First-principles data

compound  space group  case  functional  result
Mo5Ge3  I4/mcm  [001] axis strained uniaxially by +1.5%  MS-B86bl  density of states within about 0.4 eV of the Fermi level 0.680 states/eV per atom
Ti2FeAuCo2Al2  P-4m2  (001) biaxial strain, ε = +1.5%  DFT-r2SCAN  density of states within about 0.4 eV of the Fermi level 0.425 states/eV per atom; spin polarisation near the Fermi level 10.51 %; largest spin moment on one atom 1.486 μB
Si3GeSn2  P3m1  -  DFT-HSE06  density of states within about 0.4 eV of the Fermi level 0.109 states/eV per atom
YSiGe  P6/mmm  -  DFT-r2SCAN  density of states within about 0.4 eV of the Fermi level 0.503 states/eV per atom
Ge2SSe3  P-1  -  vdW-DF2  density of states within about 0.4 eV of the Fermi level 0.378 states/eV per atom
SrPdFeBi2  F222  -  MS-B86bl  density of states within about 0.4 eV of the Fermi level 0.533 states/eV per atom; largest spin moment on one atom 2.711 μB
TaSn3S2Se6  P2/m  -  DFT-HSE06  density of states within about 0.4 eV of the Fermi level 0.128 states/eV per atom
Nb4Co3PtSi8  I-42m  -  DFT-r2SCAN  density of states within about 0.4 eV of the Fermi level 0.487 states/eV per atom
Ni2Pd4Cu3Sn3  P3m1  -  DFT (LDA)  density of states within about 0.4 eV of the Fermi level 0.498 states/eV per atom
Zr4HfTaMo2C8  C2/m  +2% biaxial strain parallel to (001), zero out-of-plane strain  DFT-r2SCAN  density of states within about 0.4 eV of the Fermi level 0.347 states/eV per atom; energy relative to the unstrained cell 18.68 meV/atom; mean in-plane stress, positive in tension 12.11 GPa
BaAg2  Cmmm  -  DFT-PBEsol  density of states within about 0.4 eV of the Fermi level 0.440 states/eV per atom; shear modulus (Hill average) 17.03 GPa; Young's modulus (Hill average) 44.54 GPa; highest zone-centre vibration of the computed cell 138.5 cm⁻¹; Poisson's ratio (Hill average) 0.307; longitudinal speed of sound in a polycrystal 2.974 km/s
Y5TiZn6  Immm  -  r2SCAN+D3(BJ)  density of states within about 0.4 eV of the Fermi level 0.785 states/eV per atom